Computed values

SrLaSbTe [R3m]; r²SCAN+rVV10; volume per atom 36 Å³/atom
orthorhombic intermetallic SrPd6Pt6 [Immm]; DFT (r2SCAN); volume per atom 17 Å³/atom
tetragonal intermetallic LaScAu [P4/nmm]; DFT (r2SCAN); volume per atom 27 Å³/atom
orthorhombic CH3KN2O [Pbca]; r²SCAN+rVV10; volume per atom 10 Å³/atom
triclinic NiSeO2 [P1]; r²SCAN+U; volume per atom 14 Å³/atom
orthorhombic intermetallic RhPt3 [Cmmm]; DFT (r2SCAN); volume per atom 15 Å³/atom
monoclinic barium silver gold iodide Ba4AgAuI2 [P2/m]; r²SCAN+rVV10; volume per atom 41 Å³/atom
trigonal potassium lithium cobalt chloride K2LiCoCl6 [P-3m1]; r²SCAN+U+rVV10; volume per atom 23 Å³/atom
trigonal sodium lithium uranium chloride NaLiUCl6 [P-31c]; r²SCAN+U; volume per atom 26 Å³/atom
rhombohedral intermetallic ScMnZn17 [R3m]; DFT (r2SCAN); volume per atom 15 Å³/atom
tetragonal intermetallic SrZrTaIr2 [I-4m2]; DFT (r2SCAN); volume per atom 22 Å³/atom
PaPu6O12 [R-3]; DFT (r2SCAN); volume per atom 15 Å³/atom